First-principles data

formula & space group & method & remark & E_f [eV atom⁻¹] & lab value \\
\hline
ordered YSe0.75S0.25 & Pm-3m, No. 221 & LDA & - & -1.99 & - \\
HfMoC2 & P-4m2, No. 115 & PBEsol & - & 0.07 & - \\
ilmenite-type cadmium metagermanate & - & PBEsol & - & -1.55 & - \\
TaNbC2 & P4/mmm & PBEsol & - & -0.66 & - \\
Al3InSb4 & P-43m & PBEsol & - & -0.10 & - \\
Ir3Rh & P-6m2, No. 187 & PET-OMat-S (machine-learned potential) & - & 0.06 & - \\
Ca4SO3 & Pm-3m & r²SCAN & doubtful: it includes the strain energy of another functional's geometry & -2.78 & - \\
AuCuSn2 & P-3m1, No. 164 & PBEsol & - & -0.16 & - \\
ordered Ga0.5Al0.5Sb & I-42d, No. 122 & PBEsol & - & -0.11 & - \\
ordered Nb0.5Ta0.5W & Cmm2, No. 35 & r²SCAN & - & -0.04 & - \\
CdHgSSe & P3m1 & WC & - & -0.43 & - \\
WRuSi & F-43m, No. 216 & r²SCAN & - & -0.20 & - \\
ordered HgTe0.75S0.25 & P-43m, No. 215 & PBEsol & - & -0.13 & - \\
CsSnP & P4/nmm & PBEsol & - & -0.04 & - \\
NbMo2CN2 & P-6m2, No. 187 & PBE & - & -0.62 & - \\
CuIr & P4/mmm, No. 123 & vdW-DF-cx & - & 0.28 & - \\
TiTaAl2 & P4/mmm & PBEsol & - & -0.32 & - \\
CaAgTeF & P4/nmm, No. 129 & LDA & - & -1.98 & - \\
W2PdB2 & Immm, No. 71 & PBE & doubtful: it includes the strain energy of another functional's geometry & -0.18 & - \\
Nb4Al2CN & P-3m1 & PBEsol & - & -0.70 & - \\
CdPbO3 & R-3c & MACE-MPA-0 (machine-learned potential) & - & -0.91 & - \\
TiWTaC & P-6m2, No. 187 & WC & doubtful: it includes the strain energy of another functional's geometry & -0.28 & - \\
ordered Ba0.375Sr0.625 & I4/mmm, No. 139 & r²SCAN & - & 0.01 & - \\
ilmenite-type magnesium metagermanate & - & PBEsol & - & -2.27 & MgGeO3 (phase not stated): formation enthalpy -1208.3 kJ/mol (298 K) \\